Computed values

compound & symmetry & system & method & remark & result & experiment \\
\hline
Ag on Se's site in free-standing monolayer 2H-MoSe2 & - & - & r2SCAN+rVV10 & such values missed their lab check & (+/0) level relative to the valence band maximum 0.47 eV; (+/0) level's depth below the conduction band minimum 1.10 eV; absolute (+1/0) transition level (vacuum level = 0) -5.11 eV; (0/-) level relative to the valence band maximum 1.32 eV; (0/-) level's depth below the conduction band minimum 0.25 eV; absolute (0/-1) transition level (vacuum level = 0) -4.26 eV & - \\
wurtzite GaN & P63mc & Si on Ga's site next to a vacancy of N, net spin 1 μB at charge +3 and 0 μB at charge +2, in a metastable form at charge +2 & HISS & one charge is never the lowest (negative U); the pair isn't bound at some charges; this method missed its lab check & (3+/2+) level relative to the valence band maximum 0.90 eV; (3+/2+) level's depth below the conduction band minimum 3.15 eV & - \\
zinc-blende SiGe & F-43m & P on Ge's site next to interstitial O, an ordered alloy, in its lowest form at each charge & r2SCAN meta-GGA & not checked against measurements & (+/-) level relative to the valence band maximum 0.70 eV; d(E$_{T}$ − E$_{V}$)/dp, +1/-1 level -23 meV/GPa; pressure coefficient of the depth of the (+1/-1) charge transition level below the conduction band edge 6 meV/GPa & - \\
C & Fd$\bar{3}$m & Hf at a substitutional site ($\mathrm{Hf_{C}}$), μ$_{tot}$(q = +1) = 1 μB, μ$_{tot}$(q = 0) = 0 μB & DD-r2SCAN & - & (+/0) level relative to the valence band maximum 0.63 eV; (+/0) level's depth below the conduction band minimum 4.96 eV & - \\
c-Si & - & Re in an interstitial position ($\mathrm{Re_{i}}$), μ$_{tot}$(q = 0) = 1 μB, μ$_{tot}$(q = -1) = 2 μB & HISS & the spin is unsure; this method missed its lab check & (0/-) level relative to the valence band maximum 1.36 eV; (0/-) level's depth below the conduction band minimum 0.06 eV & Si (Fd-3m): defect level below the conduction band = 0.07 eV (for Re, acceptor, probably interstitial) \\
CN-for-Se substitution in a suspended 2H-WSe$_{2}$ monolayer & - & - & rev-vdW-DF2 & such values missed their lab check & (+/0) level relative to the valence band maximum 0.57 eV; (+/0) level's depth below the conduction band minimum 1.02 eV; absolute (+1/0) transition level (vacuum level = 0) -4.74 eV; (0/-) level relative to the valence band maximum 1.52 eV; (0/-) level's depth below the conduction band minimum 0.08 eV; absolute (0/-1) transition level (vacuum level = 0) -3.79 eV & - \\
Ti on Mo's site beside O on S's site in free-standing monolayer 2H-MoS2 & - & - & dielectric-dependent range-separated hybrid r2SCAN & such values missed their lab check & (+/0) level relative to the valence band maximum 0.24 eV; (+/0) level's depth below the conduction band minimum 2.51 eV; absolute (+1/0) transition level (vacuum level = 0) -6.41 eV; (0/-) level relative to the valence band maximum 1.22 eV; (0/-) level's depth below the conduction band minimum 1.53 eV; absolute (0/-1) transition level (vacuum level = 0) -5.44 eV & - \\
monoclinic ZrO$_{2}$ & P2$_{1}$/c & F in an interstitial position ($\mathrm{F_{i}}$), total spin moment of 2 μB in the +1 charge state and 1 μB in the 0 charge state, with a metastable structure in the 0 charge state & HISS & the same atoms are lower as another defect; the host itself traps this carrier about as well; this method missed its lab check & (+/0) level relative to the valence band maximum 1.19 eV; (+/0) level's depth below the conduction band minimum 4.95 eV & - \\
beta-Si$_{3}$N$_{4}$ & - & Au substituting for Si ($\mathrm{Au_{Si}}$), μ$_{tot}$(q = -2) = 1 μB, μ$_{tot}$(q = -3) = 0 μB & HSE06 hybrid DFT & - & (2-/3-) level relative to the valence band maximum 3.39 eV; (2-/3-) level's depth below the conduction band minimum 2.38 eV & - \\
anatase (TiO$_{2}$) & - & Mn substituting for Ti ($\mathrm{Mn_{Ti}}$), ground-state configuration in each charge state & HSE06 hybrid DFT & not checked against measurements & (-/2-) level relative to the valence band maximum 3.17 eV; d(E$_{T}$ − E$_{V}$)/dp, -1/-2 level 38 meV/GPa; pressure coefficient of the depth of the (-1/-2) charge transition level below the conduction band edge -39 meV/GPa & - \\
freestanding 2H-WTe$_{2}$ monolayer with one W vacancy & - & - & HSE06 hybrid DFT & such values missed their lab check & (+/0) level relative to the valence band maximum 0.16 eV; (+/0) level's depth below the conduction band minimum 1.36 eV; absolute (+1/0) transition level (vacuum level = 0) -4.83 eV; (0/-) level relative to the valence band maximum 0.85 eV; (0/-) level's depth below the conduction band minimum 0.68 eV; absolute (0/-1) transition level (vacuum level = 0) -4.15 eV & - \\
Al$_{7}$BN$_{8}$ & Cm & Zn substituting for Al ($\mathrm{Zn_{Al}}$), ordered alloy, Wyckoff position 4b, coordinated by 4 N at an average distance of 1.90 Å & G0W0 from r2SCAN + r2SCAN relaxation energies & the host's gap may be too narrow; not converged with the cell's size; not checked against measurements & (2+/-) level relative to the valence band maximum 1.37 eV & - \\
O at an interstitial site in amorphous InGaZnO$_{4}$ formed by cooling at 270 K/ps & - & site forming a peroxide in charge state 0, one O bonded to Ga (1.95 Å) and Zn (2.02 Å), the other to Zn (1.95 Å) and In (2.15 Å) & r2SCAN meta-GGA & a learned potential made the glass; not checked against measurements, and a related check on crystals missed; one site in one model & (0/2-) level relative to the valence band maximum 0.54 eV & - \\
4H-SiC & - & B–O defect pair ($\mathrm{B_{C}}$–$\mathrm{O_{C}}$), ground-state configuration in each charge state & HSE06 hybrid DFT & not checked against measurements & (+/0) level relative to the valence band maximum 2.42 eV; d(E$_{T}$ − E$_{V}$)/dp, +1/0 level 16 meV/GPa; pressure coefficient of the depth of the (+1/0) charge transition level below the conduction band edge -14 meV/GPa & - \\
alpha-quartz SiO$_{2}$ & P3$_{2}$21 & As–vacancy defect pair ($\mathrm{As_{Si}}$–$\mathrm{V_{O}}$), total spin moment of 1 μB in the +2 charge state and 0 μB in the +1 charge state, with a metastable structure in the +1 charge state & r2SCAN meta-GGA & it has rearranged away from the named sites; an unsure charge correction; this method missed its lab check & (2+/+) level relative to the valence band maximum 0.26 eV; (2+/+) level's depth below the conduction band minimum 6.35 eV & - \\
Hf adatom on free-standing monolayer 2H-MoTe$_{2}$ & - & - & HSE06 hybrid DFT & such values missed their lab check & (2+/+) level relative to the valence band maximum -0.21 eV; (2+/+) level's depth below the conduction band minimum 1.78 eV; absolute (+2/+1) transition level (vacuum level = 0) -5.43 eV & - \\
adsorbed Cl atom on an isolated single layer of 2D antimony in the buckled honeycomb phase & - & - & rev-vdW-DF2 & such values missed their lab check & (+/0) level relative to the valence band maximum -0.11 eV; (+/0) level's depth below the conduction band minimum 1.33 eV; absolute (+1/0) transition level (vacuum level = 0) -5.07 eV; (0/-) level relative to the valence band maximum 0.47 eV; (0/-) level's depth below the conduction band minimum 0.75 eV; absolute (0/-1) transition level (vacuum level = 0) -4.49 eV & - \\
α-AlF$_{3}$ & - & Si substituting for F ($\mathrm{Si_{F}}$) & HSE06 hybrid DFT & the host's gap may be too narrow & (+/0) level relative to the valence band maximum 7.18 eV; (+/0) level's depth below the conduction band minimum 3.36 eV; (0/-) level relative to the valence band maximum 8.33 eV; (0/-) level's depth below the conduction band minimum 2.21 eV; (-/2-) level relative to the valence band maximum 9.52 eV; (-/2-) level's depth below the conduction band minimum 1.02 eV & - \\
hexagonal BN & - & Ga substituting for B ($\mathrm{Ga_{B}}$) & DD-RSH-CAM & - & (+/0) level relative to the valence band maximum 0.67 eV; (+/0) level's depth below the conduction band minimum 6.06 eV; (0/2-) level relative to the valence band maximum 5.59 eV; (0/2-) level's depth below the conduction band minimum 1.14 eV & - \\
in-plane V_Se–V_Se divacancy in free-standing monolayer 1T-ZrSe$_{2}$ & - & - & r2SCAN+rVV10 + spin-orbit coupling & a shallow level, mostly set by the cell's size; depends on the cell's size; such values missed their lab check & (+/0) level relative to the valence band maximum 0.53 eV; (+/0) level's depth below the conduction band minimum 0.16 eV; absolute (+1/0) transition level (vacuum level = 0) -5.30 eV & - \\
isolated Mo atom dissolved in borosilicate glass (B/Si = 4/15) & - & cell average, taking the minimum-energy configuration from each cell & PBEsol on r2SCAN geometries & not checked against measurements; the glass is a bond-switching model; inside a band & (3+/2+) level relative to the valence band maximum -0.09 eV & - \\
HfZrO$_{4}$ & Pc & Cu substituting for Hf ($\mathrm{Cu_{Hf}}$), total spin moment of 3 μB in the +2 charge state and 4 μB in the +1 charge state, with a metastable structure in the +1 charge state & DD-r2SCAN & the same atoms are lower as another defect; one charge is never the lowest (negative U) & (2+/+) level relative to the valence band maximum 1.15 eV; (2+/+) level's depth below the conduction band minimum 5.18 eV & - \\
3C-GaP & - & Na substituting for Ga ($\mathrm{Na_{Ga}}$) & DD-RSH-CAM & a less sure level & (0/-) level relative to the valence band maximum 0.56 eV; (0/-) level's depth below the conduction band minimum 1.75 eV & - \\
B-Nb$_{2}$O$_{5}$ & - & Si in an interstitial position ($\mathrm{Si_{i}}$) & HSE06 hybrid DFT & a lower state may be missing; the host's gap is unsure; this method missed its lab check & (4+/3+) level relative to the valence band maximum 3.31 eV; (4+/3+) level's depth below the conduction band minimum 0.86 eV & - \\
cadmoselite (CdSe) & - & Na substituting for Cd ($\mathrm{Na_{Cd}}$) & DD-RSH-CAM & spin-orbit coupling matters here, and is left out; this method missed its lab check & (+/-) level relative to the valence band maximum 0.33 eV; (+/-) level's depth below the conduction band minimum 1.77 eV & - \\
Bi_Sn defect in a free-standing 1T-SnS$_{2}$ monolayer & - & - & rev-vdW-DF2 & such values missed their lab check & (2+/+) level relative to the valence band maximum -0.72 eV; (2+/+) level's depth below the conduction band minimum 2.21 eV; absolute (+2/+1) transition level (vacuum level = 0) -7.67 eV; (+/0) level relative to the valence band maximum 0.05 eV; (+/0) level's depth below the conduction band minimum 1.43 eV; absolute (+1/0) transition level (vacuum level = 0) -6.89 eV & - \\
Se_ad on free-standing puckered single-layer GeSe & - & - & rev-vdW-DF2 & a carrier spreads over the cell; one charge is never the lowest in HSE06 (negative U); an unsure charge correction; such values missed their lab check & (-/2-) level relative to the valence band maximum 0.98 eV; (-/2-) level's depth below the conduction band minimum 0.21 eV; absolute (-1/-2) transition level (vacuum level = 0) -3.73 eV & - \\
cubic Y$_{2}$O$_{3}$ & Ia$\bar{3}$ & Al in an interstitial position ($\mathrm{Al_{i}}$) & DD-RSH-CAM & a lower state may be missing; the carriers may be the host's own; a charge may not be stable; the host's gap may be too wide; this method missed its lab check & (0/-) level relative to the valence band maximum 6.15 eV; (0/-) level's depth below the conduction band minimum 0.93 eV & - \\
interstitial Cu in amorphous GeS$_{2}$ & - & cell average, taking the minimum-energy configuration from each cell & r2SCAN+rVV10 on r2SCAN geometries & not checked against measurements; a learned potential made the glass; the guest binds to a flaw of the glass in some cells; a charge between them is left out, as it didn't stay on the guest & (+/-) level relative to the valence band maximum 0.61 eV & - \\
monoclinic HfO2 & P21/c & Nb on Hf's site next to a vacancy of O, on the O site with 3 Hf neighbours at a mean 2.08 Å, net spin 0 μB at charge +3 and 1 μB at charge +2 & r2SCAN meta-GGA & the pair isn't bound at some charges; this method missed its lab check & (3+/2+) level relative to the valence band maximum 2.28 eV; (3+/2+) level's depth below the conduction band minimum 2.30 eV & - \\
sinoite (Si$_{2}$ON$_{2}$) & - & Rh substituting for Si ($\mathrm{Rh_{Si}}$) & HSE06 hybrid DFT & less sure for a partly filled d or f shell; the host's gap may be too narrow & (2-/3-) level relative to the valence band maximum 5.21 eV; (2-/3-) level's depth below the conduction band minimum 1.39 eV; (3-/4-) level relative to the valence band maximum 5.92 eV; (3-/4-) level's depth below the conduction band minimum 0.68 eV & - \\
ScAl$_{7}$N$_{8}$ & Cm & Sb substituting for Al ($\mathrm{Sb_{Al}}$), ordered alloy, Wyckoff position 2a, coordinated by 4 N at an average distance of 1.91 Å & HSE06 hybrid DFT & the host's gap may be too narrow & (2+/0) level relative to the valence band maximum 2.99 eV; (2+/0) level's depth below the conduction band minimum 2.38 eV & - \\